Simulation summary

[PBEsol] GeSb₂Te₄, nanosheet: electron affinity (EA) = 4.14 eV
[r2SCAN] HfPtSSe₃, nanosheet, +3% biaxial strain in its plane (remark: doubtful): electron affinity (EA) = 4.94 eV
[MS2] WMoS₄, nanosheet, +2% uniaxial strain in its plane, at right angles to a shortest lattice vector: electron affinity (EA) = 4.45 eV
[PBEsol] GaTe, sheet (remark: doubtful): electron affinity (EA) = 3.85 eV